Computed values

- NiCo2FeSi8 [No. 123], at 4 GPa: LDA density of states within about 0.4 eV of the Fermi energy 0.363 states/eV per atom
- ReMoW2S8 [No. 187]: rev-vdW-DF2 volume per atom 17.9 A^3/atom
- ZnCdSeTe [No. 160], -0.8% biaxial strain in the (0001) plane: Stillinger-Weber (force field) (remark: without LO-TO splitting) top zone-centre optical mode 300 1/cm
- Ta3NbN4O4 [Cm], -3% biaxial strain in the (100) plane: SevenNet-l3i5 (machine-learned potential) strain energy 22.46 meV atom⁻¹, avg. in-plane stress (+ = tension) -8.613 GPa
- InGa3N4 [P3m1]: PBEsol a-axis lattice constant 3.263 Å, c 10.71 Å, density ρ 6.392 g/cm³, ⟨dNN⟩ 1.963 Å, shortest In–neighbor distance in the first coordination shell 2.075 Å, maximum distance from In to its first-shell neighbors 2.164 Å
- GaTi2SeS2 [No. 5]: PBE volume per atom 17.2 A^3/atom
- Pt7Co6Fe [No. 123]: EAM (force field) (remark: without LO-TO splitting) top zone-centre optical mode 244 1/cm
- GaPdV [No. 38]: PBE highest spin magnetic moment among all atomic sites 1.560 μ_B